Calculated properties

At the r²SCAN+rVV10 level, a surface O atom (bonded to 3 Hf, and to Ta of the adsorbate; 0.3 Å below the adsorbate-free surface's top heavy atom) beside the adsorbed product of the step Ta(NMe2)5 → Ta(NMe2)4* + NMe2* on bare monoclinic HfO2(-111) (coverage 0.76 per nm²) (remark: the product may have lower forms) shows a shortest O–Hf bond of 2.25 Å, a longest O-Hf bond distance of 2.40 Å and a length of the O-Ta bond to the adsorbed species of 2.17 Å.